Calculated properties

The band of the Si-O stretch of OH bonded to Si (mixed with the bend of OH bonded to Si; motion of the slab's own bonds; the lower in wavenumber of 2 such; one mode per cell) at the reacting site after the step O-H* + O-Ru(EtCp)* → (O)2Ru* + EtCpH (earlier: Ru(EtCp)(dmpd) binds at O-H and loses dmpd as Hdmpd; dmpd = 2,4-dimethylpentadienyl) on amorphous SiO2 with a surface OH density of 4.1 nm⁻² (1.5 nm² supercell) was studied in DFT-PBEsol (remark: such values missed their lab check in r2SCAN+rVV10; one small patch, and a learned potential made the glass; the product may have lower forms), where its ω_harm equals 833 cm^-1.
The band of the Hf-O stretch of OH bonded to Hf (one mode per cell) at the reacting site before the step O-H* + TaCl5 → O-TaCl4* + HCl on HfO2(-111) (monoclinic, hydroxylated, terminal OH 2.3/nm², bridging OH 2.3/nm²) (1.3 nm² supercell) was studied in DFT-PBEsol (remark: such values missed their lab check in r2SCAN+rVV10; less sure, as it couples to atoms that were held), where its ω_harm equals 513 cm^-1.
A nearest-neighbor Ga_i–B_Ga pair in wurtzite GaN (space group #186) (charge +1, Cs symmetry, local vibrational mode: the 2nd highest of 2, in a phonon gap) was studied in HSE06 at r2SCAN's lattice (remark: its lab check passed, but had no case like this), where its harmonic vibrational wavenumber equals 499 cm^-1.
The band of the Si-H stretch of SiH bonded to three C (the lower in wavenumber of 2 such; one mode per cell) beside the reacting site before the step SiH4(g) → SiH3* + H* (at two bonded surface atoms (bare Si and bare C)) on otherwise hydrogen-covered (11-20) face of 4H-SiC (1.1 nm² supercell) was studied in r2SCAN+rVV10, where its ω_harm equals 2136 cm^-1, its anharmonic wavenumber estimated from a Morse potential equals 2055 cm^-1 and its harmonic frequency of the deuterated isotopologue (D replacing H) equals 1536 cm^-1.
Within rev-vdW-DF2, the band of the symmetric N-H stretch of weakly hydrogen-bonded NH2 bonded to Si (one mode per cell) at the reacting site after the step N-HfCl3* + N2H4 → N-HfCl2(NHNH2)* + HCl (earlier: HfCl4 binds at N-H and loses Cl as HCl) on β-phase Si3N4 (0001) surface with areal densities of 6.0 NH2/nm² and 6.0 NH/nm² (1.5 nm² supercell) (remark: such values missed their lab check in r2SCAN+rVV10; the product may have lower forms) is found to have an ω_harm of 3412 cm^-1.
The band of the bend of OH bonded to two Al and Hf (the higher in wavenumber of 2 such; one mode per cell) at the reacting site after the step O-H* + O-Hf(OH)3* → (O)2Hf(OH)2* + H2O (earlier: HfCl4 binds at O-H and loses Cl as HCl, then H2O replaces the grafted group's Cl with OH, releasing HCl (three times)) on hydroxylated α-Al2O3(0001), with 15.3 bridging OH per nm² (1.4 nm² cell) was studied in rev-vdW-DF2 (remark: such values missed their lab check in r2SCAN+rVV10; the product may have lower forms), where its ω_harm equals 1042 cm^-1.